Computed values

Sc4Bi3SbSe4 in I4mm by PET-OMat-S (machine-learned potential) => Hill-averaged shear modulus G<sub>H</sub> 28.03 GPa, polycrystalline Young's modulus (Hill) 70.90 GPa, maximum phonon frequency at Γ (simulation cell) 226.0 cm-1, E<sub>mix</sub> (ref. ScSbSe and ScBiSe, both P4/nmm) 1.456 meV/atom, Poisson's ratio (Voigt–Reuss–Hill average) 0.265, longitudinal acoustic velocity (polycrystalline average) 3.599 km s⁻¹
ordered GaP<sub>0.25</sub>As<sub>0.25</sub>Sb<sub>0.5</sub> in Pmm2, in the In<sub>4</sub>PAsSb<sub>2</sub> lattice by LAK => computed bandgap 0.0 eV